DFT results

According to PBEsol, Zr3O3N2(1-11) in P-1, No. 2 has a surface energy of 1.04 J/m2.

According to r²SCAN, FeV3N4(10-14) in P6_3/mmc, No. 194 has a surface energy of 2.67 J/m2.

According to r²SCAN, SrSnTe2(01-14) in P-3m1, No. 164 has a surface energy of 0.25 J/m2.

According to r2SCAN+rVV10, Na6SeS5(11-21) in P31m, No. 157 (remark: may be polar) has a surface energy of 0.50 J/m2.

At the r²SCAN level, Ca3Lu2Ge5(001) in Pnma, No. 62 shows a surface energy of 0.99 J/m2.

According to r²SCAN, Ti6Al2O(111) in Fm-3m, No. 225 has a surface energy of 1.99 J/m2.

According to r2SCAN+rVV10, the (111) surface of Cu2CdSn3S8 in P4332 (remark: may be polar) has a surface energy of 0.62 J/m2.

At the r²SCAN level, the (10-1) surface of Hf12O23 in P1 (remark: may be polar) shows a surface energy of 1.48 J/m2.

According to r²SCAN, the (02-21) surface of Cu6Hg3As4S12 in R3 (remark: may be polar) has a surface energy of 0.33 J/m2.

At the LDA level, CuRuO2(11-20) in R-3m, No. 166 shows a surface energy of 1.50 J/m2.

According to r2SCAN+rVV10, ordered In0.75Ga0.25N(31-3) in Cm, No. 8 has a surface energy of 1.70 J/m2.

At the r²SCAN level, scheelite-type PbMoO4(213) shows a surface energy of 0.33 J/m2.

According to r2SCAN+rVV10, ZrGe(101) in Cmcm, No. 63 has a surface energy of 1.43 J/m2.

At the r²SCAN level, YCoSi2(131) in Cmcm, No. 63 (spin-unpolarized) shows a surface energy of 1.51 J/m2.

According to r2SCAN+rVV10, the (001) surface of Li4Ca3Si2N6 in C2/m (remark: may be polar) has a surface energy of 1.58 J/m2.

At the r²SCAN level, the (011) surface of Ti3GaN in Cmcm shows a surface energy of 2.15 J/m2.

According to r²SCAN, Ga5GeBiAs3(71-2) in Cm, No. 8 has a surface energy of 0.64 J/m2.

According to r2SCAN+rVV10, Ba4As2Te(211) in I-42d, No. 122 (remark: may be polar) has a surface energy of 0.68 J/m2.

According to r2SCAN+rVV10, CsHf2P3(0001) in P-3m1, No. 164 (different surface termination) has a surface energy of 1.11 J/m2.

According to r²SCAN, MgHf12N6S12(0001) in P-31m, No. 162 has a surface energy of 0.41 J/m2.

At the r²SCAN level, AgZn3GaS5(010) in P1, No. 1 shows a surface energy of 0.42 J/m2.

At the r2SCAN+rVV10 level, HgBe3Te4(102) in I-42m, No. 121 shows a surface energy of 0.44 J/m2.

At the r²SCAN level, the (11-22) surface of Sc2Mg3Sn3 in P63/mcm shows a surface energy of 0.85 J/m2.

According to r²SCAN, the (100) surface of ThMnB2 in Pnma has a surface energy of 1.58 J/m2.

According to r²SCAN, TlTaO3(331) in Fd-3m, No. 227 has a surface energy of 0.87 J/m2.

At the r2SCAN+rVV10 level, HgZnSeS(01-15) in R3m, No. 160 (remark: may be polar) shows a surface energy of 0.55 J/m2.

According to r²SCAN, CaB2O4(100) in P2_1, No. 4 has a surface energy of 0.83 J/m2.

According to r²SCAN, the (001) surface of Hf2GaAl in I41md has a surface energy of 1.75 J/m2.

According to r²SCAN, the (150) surface of HfZr2CN2 in Immm has a surface energy of 1.88 J/m2.

At the r²SCAN level, the (10-12) surface of Ga2O3 in P63/mmc shows a surface energy of 1.37 J/m2.

At the r²SCAN level, MnFe6Si(211) in Pm-3, No. 200 shows a surface energy of 2.01 J/m2.

At the r²SCAN level, the (011) surface of LiTl3Ag2Mg2Hg2S10 in C222 shows a surface energy of 0.40 J/m2.